Q: What does ωB97X-D3(BJ) give for gaseous GaCl2(OH)⁺ (doublet, cation of: dichloro(hydroxo)gallium)?
A: The shortest Ga-Cl distance (center to ligand) is 2.037 Å, the longest Ga-Cl distance (center to ligand) is 2.119 Å, the Ga-O distance is 1.878 Å, the Cl-Ga-Cl angle is 148 degrees, the smallest Cl-Ga-O angle is 78 degrees and the largest Cl-Ga-O angle is 133 degrees.

Task: estimate the ωB97X-D3(BJ) result for gaseous GaCl2(OiPr) (name: dichloro(isopropoxo)gallium).
Answer: shortest Ga-Cl distance (center to ligand) 2.109 Å, longest Ga-Cl distance (center to ligand) 2.121 Å, Ga-O distance 1.758 Å, Cl-Ga-Cl angle 120 degrees, smallest Cl-Ga-O angle 120 degrees and largest Cl-Ga-O angle 121 degrees